Relaxed structures from a DFT study of these cases:
- solid Ti(C10H24N2P)2(NMe2)2 (C10H24N2P has SMILES CN(C)P(=[N-])(C(C)(C)C)C(C)(C)C); molecular crystal
- gaseous Ti(C10H24N2P)2(NMe2)2 (C10H24N2P has SMILES CN(C)P(=[N-])(C(C)(C)C)C(C)(C)C)

They can include metastable forms, forms that only their symmetry keeps from distorting, and reference structures, such as a clean host or a free molecule. Many lattices were held, and may come from another functional.

The crystal (TiC24P2H60N6), relaxed in rev-vdW-DF2 with the lattice free:
{"group": "P2_1/c", "cell": {"a": 13.591, "b": 15.91, "c": 16.02, "beta": 112.64}, "sites": [["C", "4e", 0.0049, 0.1988, 0.5287], ["C", "4e", 0.0274, 0.1307, 0.2348], ["C", "4e", 0.0305, 0.0588, 0.3744], ["C", "4e", 0.0756, 0.1209, 0.7955], ["C", "4e", 0.0824, 0.1284, 0.3386], ["C", "4e", 0.09, 0.1642, 0.0213], ["C", "4e", 0.0909, 0.241, 0.5026], ["C", "4e", 0.1618, 0.537, 0.6276], ["C", "4e", 0.1997, 0.2033, 0.561], ["C", "4e", 0.201, 0.1091, 0.3634], ["C", "4e", 0.2123, 0.6803, 0.8873], ["C", "4e", 0.2339, 0.5445, 0.0869], ["C", "4e", 0.2414, 0.1863, 0.8903], ["C", "4e", 0.2436, 0.6167, 0.5447], ["C", "4e", 0.2845, 0.5719, 0.3221], ["C", "4e", 0.3509, 0.6104, 0.8549], ["C", "4e", 0.3841, 0.131, 0.2253], ["C", "4e", 0.3989, 0.5923, 0.3309], ["C", "4e", 0.4132, 0.0134, 0.6383], ["C", "4e", 0.4459, 0.6586, 0.4056], ["C", "4e", 0.4641, 0.5106, 0.3555], ["C", "4e", 0.4768, 0.2302, 0.7517], ["C", "4e", 0.4863, 0.1777, 0.2841], ["C", "4e", 0.498, 0.1781, 0.3835], ["H", "4e", 0.0027, 0.1301, 0.5202], ["H", "4e", 0.011, 0.6305, 0.736], ["H", "4e", 0.0112, 0.137, 0.982], ["H", "4e", 0.0228, 0.2116, 0.6009], ["H", "4e", 0.0376, 0.5016, 0.8433], ["H", "4e", 0.0425, 0.071, 0.2067], ["H", "4e", 0.0547, 0.572, 0.1433], ["H", "4e", 0.0591, 0.1824, 0.2067], ["H", "4e", 0.0591, 0.6396, 0.2873], ["H", "4e", 0.0694, 0.051, 0.4482], ["H", "4e", 0.0749, 0.7239, 0.0112], ["H", "4e", 0.0882, 0.524, 0.5669], ["H", "4e", 0.0923, 0.0647, 0.84], ["H", "4e", 0.1067, 0.1082, 0.7422], ["H", "4e", 0.1071, 0.1544, 0.0937], ["H", "4e", 0.14, 0.5374, 0.6872], ["H", "4e", 0.1442, 0.7235, 0.8595], ["H", "4e", 0.1507, 0.1295, 0.0054], ["H", "4e", 0.1742, 0.6101, 0.479], ["H", "4e", 0.1839, 0.6222, 0.9097], ["H", "4e", 0.1905, 0.6027, 0.087], ["H", "4e", 0.1982, 0.0081, 0.6111], ["H", "4e", 0.2035, 0.1356, 0.5493], ["H", "4e", 0.2079, 0.046, 0.3375], ["H", "4e", 0.2123, 0.2115, 0.633], ["H", "4e", 0.2159, 0.0174, 0.1347], ["H", "4e", 0.2249, 0.5304, 0.0168], ["H", "4e", 0.234, 0.6284, 0.3066], ["H", "4e", 0.2372, 0.1538, 0.3312], ["H", "4e", 0.2464, 0.5249, 0.2688], ["H", "4e", 0.2482, 0.1089, 0.4368], ["H", "4e", 0.2634, 0.1317, 0.9373], ["H", "4e", 0.2669, 0.2343, 0.5514], ["H", "4e", 0.2716, 0.7095, 0.9493], ["H", "4e", 0.2764, 0.1748, 0.8392], ["H", "4e", 0.2794, 0.2426, 0.9286], ["H", "4e", 0.2844, 0.676, 0.5427], ["H", "4e", 0.2875, 0.5454, 0.3868], ["H", "4e", 0.2988, 0.5637, 0.5477], ["H", "4e", 0.3151, 0.1635, 0.231], ["H", "4e", 0.3367, 0.5509, 0.8852], ["H", "4e", 0.3714, 0.1314, 0.1532], ["H", "4e", 0.3769, 0.5937, 0.7998], ["H", "4e", 0.3814, 0.0655, 0.2463], ["H", "4e", 0.3856, 0.0741, 0.6553], ["H", "4e", 0.4001, 0.7176, 0.387], ["H", "4e", 0.404, 0.2029, 0.7558], ["H", "4e", 0.4124, 0.0192, 0.569], ["H", "4e", 0.4191, 0.6422, 0.9089], ["H", "4e", 0.4262, 0.7073, 0.0727], ["H", "4e", 0.4275, 0.0394, 0.8056], ["H", "4e", 0.4324, 0.2154, 0.3894], ["H", "4e", 0.4413, 0.6353, 0.4689], ["H", "4e", 0.4526, 0.0182, 0.1373], ["H", "4e", 0.4538, 0.693, 0.7058], ["H", "4e", 0.4655, 0.0122, 0.9211], ["H", "4e", 0.4696, 0.1721, 0.0802], ["H", "4e", 0.4698, 0.2248, 0.6811], ["H", "4e", 0.4945, 0.1146, 0.4095], ["H", "4e", 0.4959, 0.0044, 0.6852], ["N", "4e", 0.0697, 0.747, 0.6739], ["N", "4e", 0.1265, 0.1961, 0.8458], ["N", "4e", 0.2122, 0.6155, 0.6212], ["N", "4e", 0.2564, 0.6622, 0.8201], ["N", "4e", 0.297, 0.7072, 0.186], ["N", "4e", 0.3461, 0.5557, 0.1431], ["P", "4e", 0.0515, 0.2335, 0.3761], ["P", "4e", 0.3834, 0.6365, 0.2172], ["Ti", "4e", 0.2076, 0.7091, 0.6983]]}

A free molecule (24 C, 60 H, 6 N, 2 P and 1 Ti atoms), relaxed in rev-vdW-DF2:
93
pbc="F F F"
H -2.05 2.33 2.425
H -1.791 0.859 1.422
H -3.454 1.376 1.851
H -2.969 4.374 1.258
H -3.346 4.259 -0.476
H -4.368 3.408 0.713
H 4.883 -3.224 2.482
H 3.481 -4.322 2.606
H 3.565 -2.854 3.616
H 3.059 -4.074 0.152
H 4.474 -2.981 0.033
H 2.856 -2.415 -0.502
H -2.852 -3.104 -1.939
H -2.781 -1.823 -0.687
H -2.436 -3.528 -0.256
H -0.698 -4.092 -2.729
H -0.264 -4.527 -1.054
H 0.828 -3.488 -2.02
H 1.398 -1.684 -4.431
H 0.756 -0.025 -4.564
H -0.272 -1.329 -3.895
H 3.287 -0.917 -3.049
H 2.94 -0.006 -1.546
H 2.713 0.768 -3.146
H -3.558 0.595 -4.121
H -2.429 -0.19 -2.974
H -1.869 1.146 -4.008
H -4.449 2.827 -3.731
H -2.82 3.52 -3.625
H -4.012 3.818 -2.33
H -5.145 0.855 -2.314
H -4.818 1.843 -0.868
H -4.056 0.237 -1.044
H 1.478 3.666 -0.736
H 1.06 1.938 -0.524
H 0.292 3.174 0.505
H 1.002 3.376 -3.142
H -0.621 2.988 -3.751
H 0.377 1.711 -2.983
H -0.036 5.239 -1.858
H -1.724 4.834 -2.223
H -1.171 4.944 -0.527
H -1.637 -2.215 3.138
H -0.834 -0.629 3.197
H -1.102 -1.428 1.626
H -0.499 -4.256 2.555
H 1.247 -4.334 2.211
H 0.135 -3.569 1.035
H -0.036 -3.137 4.749
H 0.853 -1.606 4.852
H 1.716 -3.127 4.485
H 3.887 1.646 2.139
H 4.24 0.091 1.331
H 2.842 1.067 0.804
H 1.811 1.966 3.423
H 0.804 0.602 3.956
H 0.717 1.166 2.258
H 3.726 0.702 4.405
H 4.323 -0.801 3.682
H 2.876 -0.82 4.732
N -1.185 0.494 -0.798
N 1.241 -0.963 0.444
N -2.466 2.528 0.364
N 3.126 -2.492 1.577
N -0.904 -2.508 -1.329
N 1.23 -0.657 -2.58
C -2.439 1.729 1.58
C -3.326 3.693 0.461
C 3.786 -3.255 2.622
C 3.389 -3.019 0.243
C -2.302 -2.748 -1.039
C -0.23 -3.701 -1.799
C 0.756 -0.934 -3.92
C 2.598 -0.182 -2.576
C -2.721 0.77 -3.423
C -3.627 3.065 -3.032
C -4.367 1.143 -1.587
C 0.658 2.961 -0.512
C 0.098 2.775 -2.944
C -0.892 4.618 -1.539
C -0.843 -1.599 2.68
C 0.348 -3.709 2.106
C 0.793 -2.558 4.304
C 3.43 0.753 1.677
C 1.392 0.993 3.111
C 3.409 -0.255 3.954
C -3.18 1.768 -2.343
C -0.456 3.145 -1.56
C 0.495 -2.348 2.813
C 2.544 0.051 2.723
P -1.789 1.91 -1.062
P 1.822 -1.431 1.813
Ti 0.084 -0.862 -1.016

A free molecule (24 C, 60 H, 6 N, 2 P and 1 Ti atoms), relaxed in rev-vdW-DF2:
93
pbc="F F F"
H -3.817 0.291 -3.803
H -2.329 -0.268 -2.968
H -2.207 0.786 -4.414
H -4.492 2.661 -3.553
H -3.484 3.754 -2.579
H -2.903 3.191 -4.17
H 2.868 -4.091 0.09
H 4.387 -3.14 0.075
H 2.865 -2.411 -0.536
H 4.65 -3.452 2.518
H 3.148 -4.414 2.569
H 3.328 -2.971 3.603
H -2.599 -3.28 -2.143
H -2.644 -1.979 -0.909
H -2.225 -3.658 -0.44
H -0.411 -4.164 -2.85
H 0.053 -4.544 -1.168
H 1.077 -3.456 -2.155
H 1.547 -1.513 -4.576
H 0.832 0.122 -4.616
H -0.133 -1.262 -4.017
H 2.776 0.904 -3.162
H 3.408 -0.764 -3.147
H 3.028 0.06 -1.601
H 0.908 1.87 -0.405
H 0.238 3.179 0.598
H 1.407 3.566 -0.684
H -0.186 5.245 -1.536
H -1.45 4.816 -0.37
H -1.804 4.827 -2.12
H 0.889 3.52 -3.017
H -0.702 3.04 -3.658
H 0.38 1.81 -2.933
H -4.602 0.983 1.18
H -3.211 -0.001 0.625
H -4.419 0.583 -0.552
H -2.936 2.384 2.339
H -1.767 3.392 1.458
H -1.486 1.632 1.619
H -4.671 3.414 0.861
H -3.565 4.254 -0.243
H -4.743 3.066 -0.876
H -1.755 -1.828 2.956
H -0.807 -0.334 3.124
H -1.076 -1.028 1.507
H -0.801 -3.96 2.442
H 0.936 -4.207 2.132
H -0.074 -3.339 0.934
H -0.29 -2.866 4.648
H 0.778 -1.456 4.766
H 1.453 -3.072 4.417
H 4.101 1.523 2.098
H 4.31 -0.041 1.26
H 2.999 1.061 0.762
H 2.059 2 3.396
H 0.945 0.718 3.917
H 0.898 1.31 2.229
H 3.875 0.565 4.345
H 4.325 -0.981 3.604
H 2.889 -0.875 4.665
N -1.194 0.392 -0.982
N 1.289 -0.867 0.361
N -2.847 1.734 -2.617
N 3.01 -2.548 1.553
N -0.71 -2.572 -1.476
N 1.344 -0.598 -2.671
C -2.793 0.574 -3.497
C -3.452 2.892 -3.253
C 3.294 -3.076 0.224
C 3.55 -3.381 2.613
C -2.103 -2.882 -1.229
C 0.035 -3.73 -1.928
C 0.875 -0.82 -4.024
C 2.695 -0.076 -2.64
C 0.557 2.913 -0.42
C -1.048 4.576 -1.365
C 0.026 2.851 -2.855
C -3.868 0.841 0.367
C -2.255 2.405 1.47
C -4.056 3.29 -0.048
C -0.884 -1.275 2.561
C 0.103 -3.498 2.009
C 0.611 -2.395 4.218
C 3.564 0.682 1.625
C 1.56 1.069 3.075
C 3.468 -0.354 3.889
C -0.562 3.122 -1.457
C -3.064 2.142 0.19
C 0.368 -2.157 2.72
C 2.627 0.041 2.666
P -1.876 1.776 -1.223
P 1.796 -1.375 1.747
Ti 0.174 -0.87 -1.138
